Calculated properties

Formula, Case, Theory, Remark, log10 of the forward rate constant in s⁻¹ at 200 °C, log10 of the forward rate constant in s⁻¹ at 300 °C, log10 of the forward rate constant in s⁻¹ at 400 °C
surface reaction H₂(ad) → 2 H(ad) on Ir(211) with coadsorbed CH₂CHCH₂ (1.8 nm⁻²), surface cell area 1.09 nm², harmonic transition-state theory on rev-vdW-DF2, this method missed its lab check on clean surfaces' barriers; it may split as it lands; the saddle is mainly another motion than the bond's breaking, 9.7, 10.1, 10.3